Simulation summary

We ran r2SCAN+rVV10 on the reaction Cd(Me2amd)* + F* + H(Me2amd)(g) → Cd(Me2amd)2* + HF(g) (Me2amd = N,N'-dimethylacetamidinate) at a top Cd atom (originally bonded to 7 F) on (111)-oriented CdF₂ surface (1.50 nm² surface cell) (remark: not checked against measurements; a state may be metastable) and found that its energy change on ligand uptake is 0.14 eV.
We ran ωB97M-V//r2SCAN+rVV10 on the reaction Hf(HCOO)2* + F* + HCOOH(g) → Hf(HCOO)3* + HF(g) at a top Hf atom (originally bonded to 6 F) on amorphous-phase HfOF₂ (1.39 nm² surface cell) (remark: not checked against measurements; a state may be metastable; one site of one small amorphous model) and found that its energy change on ligand uptake is -0.09 eV.
When the reaction SnI2* + F* + SiI4(g) → SnI3* + SiFI3(g) at a top Sn atom (originally bonded to 6 F) on (001)-oriented SnF₄ surface (1.65 nm² surface cell) is calculated with rev-vdW-DF2//r2SCAN+rVV10 (remark: not checked against measurements; a state may be metastable), the energy change on ligand uptake is -0.75 eV.
We ran ωB97M-V//r2SCAN+rVV10 on the reaction Zr(HCOO)2* + F* + HCOOH(g) → Zr(HCOO)3* + HF(g) at the added Zr atom (originally bonded to 6 F) on β-ZrF₄(100) with one additional formula unit of ZrF₄ (1.54 nm² surface cell) (remark: not checked against measurements) and found that its energy change on ligand uptake is -0.09 eV.